Simulation summary

According to SevenNet-l3i5 (machine-learned potential), H$_{2}$CdGeO$_{4}$ in Pm, monoclinic has a VRH shear modulus G of 53.34 GPa and an E$_{VRH}$ of 138.3 GPa.
According to EAM (force field), Fe$_{3}$Pt$_{2}$Ni$_{3}$ in P4mm, tetragonal has a VRH shear modulus G of 48.92 GPa, an E$_{VRH}$ of 134.8 GPa, an elastic stiffness coefficient c$_{11}$ of 217.8 GPa, an elastic stiffness coefficient c$_{12}$ of 163.8 GPa, an elastic stiffness coefficient c$_{13}$ of 174.4 GPa and an elastic stiffness coefficient c$_{33}$ of 195.0 GPa.
At the MACE-MPA-0 (machine-learned potential) level, YLaAl2O6 in R3 shows a VRH shear modulus G of 65.50 GPa, an E$_{VRH}$ of 171.9 GPa, an elastic stiffness coefficient c$_{11}$ of 284.0 GPa, an elastic stiffness coefficient c$_{12}$ of 104.6 GPa, an elastic stiffness coefficient c$_{13}$ of 83.05 GPa and an elastic stiffness coefficient c$_{33}$ of 266.5 GPa.
According to PBEsol, Cd2SnGeO6 in R3 has a VRH shear modulus G of 80.36 GPa, an E$_{VRH}$ of 208.2 GPa, an elastic stiffness coefficient c$_{11}$ of 330.8 GPa, an elastic stiffness coefficient c$_{12}$ of 148.4 GPa and an elastic stiffness coefficient c$_{13}$ of 108.7 GPa.
According to SevenNet-l3i5 (machine-learned potential), HfZrNb$_{2}$O$_{8}$ in C222, orthorhombic has a VRH shear modulus G of 26.63 GPa and an E$_{VRH}$ of 75.92 GPa.
According to PET-OMat-S (machine-learned potential), Sc$_{2}$AlN$_{3}$ in C2/m, monoclinic has a VRH shear modulus G of 143.0 GPa, an E$_{VRH}$ of 349.5 GPa, a Γ-point frequency of the computational cell's topmost phonon branch of 672.9 cm-1 and a total energy with respect to the Immm-ordered phase of -7.938 meV/atom.
At the MACE-MPA-0 (machine-learned potential) level, La$_{2}$RuAlO$_{6}$ in P4/mmm, tetragonal shows a VRH shear modulus G of 66.18 GPa, an E$_{VRH}$ of 179.5 GPa, an elastic stiffness coefficient c$_{11}$ of 329.1 GPa, an elastic stiffness coefficient c$_{12}$ of 162.0 GPa, an elastic stiffness coefficient c$_{13}$ of 138.2 GPa and an elastic stiffness coefficient c$_{33}$ of 331.9 GPa.
At the vdW-DF-cx level, inverse perovskite Ba$_{3}$PbO shows a VRH shear modulus G of 27.96 GPa, an E$_{VRH}$ of 68.38 GPa, an elastic stiffness coefficient c$_{11}$ of 76.55 GPa, an elastic stiffness coefficient c$_{12}$ of 23.39 GPa, an elastic stiffness coefficient c$_{44}$ of 28.92 GPa and a Poisson's ratio from the Hill-averaged bulk and shear moduli of 0.223.
According to PET-OMat-S (machine-learned potential), KTaO2S in P4mm has a VRH shear modulus G of 38.86 GPa, an E$_{VRH}$ of 97.39 GPa, an elastic stiffness coefficient c$_{11}$ of 173.6 GPa, an elastic stiffness coefficient c$_{12}$ of 71.64 GPa, an elastic stiffness coefficient c$_{13}$ of 35.79 GPa and an elastic stiffness coefficient c$_{33}$ of 59.45 GPa.
According to SevenNet-0 (machine-learned potential), Pb$_{3}$GeSe$_{4}$ in P4/mmm, tetragonal has a VRH shear modulus G of 23.05 GPa, an E$_{VRH}$ of 58.81 GPa, an elastic stiffness coefficient c$_{11}$ of 75.90 GPa, an elastic stiffness coefficient c$_{12}$ of 49.09 GPa, an elastic stiffness coefficient c$_{13}$ of 9.01 GPa and an elastic stiffness coefficient c$_{33}$ of 108.0 GPa.
At the SevenNet-0+D3(BJ) (machine-learned potential) level, ScBiGa$_{2}$O$_{6}$ in R3, rhombohedral shows a VRH shear modulus G of 62.09 GPa, an E$_{VRH}$ of 162.8 GPa, an elastic stiffness coefficient c$_{11}$ of 271.6 GPa, an elastic stiffness coefficient c$_{12}$ of 138.8 GPa, an elastic stiffness coefficient c$_{13}$ of 84.14 GPa and an elastic stiffness coefficient c$_{33}$ of 181.1 GPa.
At the SevenNet-l3i5 (machine-learned potential) level, Cu2InAlO4 in C2/m shows a VRH shear modulus G of 51.92 GPa and an E$_{VRH}$ of 139.4 GPa.
According to EAM (force field), CoAl$_{5}$ in R$\bar{3}$c, rhombohedral has a VRH shear modulus G of 37.17 GPa, an E$_{VRH}$ of 98.15 GPa, an elastic stiffness coefficient c$_{11}$ of 156.8 GPa, an elastic stiffness coefficient c$_{12}$ of 74.39 GPa, an elastic stiffness coefficient c$_{13}$ of 58.51 GPa and an elastic stiffness coefficient c$_{33}$ of 129.7 GPa.
At the PBE level, lithium bismuthide in P6$_{3}$/mmc, hexagonal shows a VRH shear modulus G of 20.92 GPa, an E$_{VRH}$ of 49.29 GPa, an elastic stiffness coefficient c$_{11}$ of 64.73 GPa, an elastic stiffness coefficient c$_{12}$ of 14.27 GPa and an elastic stiffness coefficient c$_{13}$ of 1.78 GPa.
According to MACE-MPA-0 (machine-learned potential), yttrium indium oxide in R3c, rhombohedral has a VRH shear modulus G of 57.42 GPa, an E$_{VRH}$ of 152.2 GPa, an elastic stiffness coefficient c$_{11}$ of 244.6 GPa, an elastic stiffness coefficient c$_{12}$ of 132.3 GPa, an elastic stiffness coefficient c$_{13}$ of 97.39 GPa and an elastic stiffness coefficient c$_{33}$ of 186.8 GPa.
According to SevenNet-l3i5 (machine-learned potential), Sc$_{5}$In$_{2}$N$_{7}$ in C2/m, monoclinic has a VRH shear modulus G of 109.8 GPa and an E$_{VRH}$ of 275.6 GPa.